DFT results

Within DD-PBE0 on HSE06 geometries, substitutional zinc on the aluminum site adjacent to substitutional magnesium on the aluminum site (ZnAl–MgAl) in AlN (charge +1, spin 3/2, about C1 symmetry, nucleus: Al with 4 N at 1.87 to 1.91 Å, 1.91 Å from the atom with the most spin, mean of 2 alike) (remark: the ground state is unsure) is found to have a ²⁷Al C_Q of 5.47 MHz and a site spin magnetisation (Voronoi-cell integration) of -0.004 electrons.
Within PBEsol on HSE06 geometries, Bi substituting for Al in alpha-aluminum(III) oxide in R-3c (charge -1, spin 1/2, about C3 symmetry, nucleus: Al with 6 O at 1.80 to 1.99 Å, 3.92 Å from the atom with the most spin, mean of 3 alike) is found to have a ²⁷Al C_Q of -5.01 MHz and a site spin magnetisation (Voronoi-cell integration) of 0.002 electrons.